Task: estimate the ωB97X-D3(BJ) result for gaseous RuF (name: ruthenium monofluoride).
Answer: Ru-F distance 1.915 Å

Q: What does ωB97X-D3(BJ) give for the exchange reaction RuOF4(g) + Si2H6(g) → RuH(O)F3(g) + SiH3SiH2F(g)?
A: The Ru-F distance (reacting bond in the first reactant) is 1.83 Å, the Ru-F Mayer bond order (reacting bond in the first reactant) is 0.83, the Hirshfeld charge on the Ru in the first reactant is 1.00 e, the Si-H distance (reacting bond in the second reactant) is 1.49 Å, the Si-H Mayer bond order (reacting bond in the second reactant) is 0.95 and the Hirshfeld charge on the Si at the reaction site in the second reactant is 0.2 e.

Task: estimate the ωB97X-D3(BJ) result for the gas-phase RuF5 + Si2H6 ligand-exchange product complex before dissociation into RuHF4 and SiH3SiH2F (total spin 3/2).
Answer: Ru-F distance (bond that the reaction breaks) 3.25 Å, Ru-F Mayer bond order (bond that the reaction breaks) 0.02, Si-H distance (bond that the reaction breaks) 3.11 Å, Si-H Mayer bond order (bond that the reaction breaks) 0.00, Ru-H distance (bond that the reaction forms) 1.55 Å and Ru-H Mayer bond order (bond that the reaction forms) 0.87

Task: estimate the ωB97X-D3(BJ) result for gaseous RuFCl⁻ (quartet, anion of: chlorofluororuthenium).
Answer: Ru-F distance 1.967 Å, Ru-Cl distance 2.300 Å and Cl-Ru-F angle 180 degrees

Task: estimate the ωB97X-D3(BJ) result for gaseous RuF2(CO) (name: carbonyldifluororuthenium).
Answer: Ru-F distance (center to ligand) 1.899 Å, Ru-C distance 1.819 Å, C-Ru-F angle 98 degrees and F-Ru-F angle 164 degrees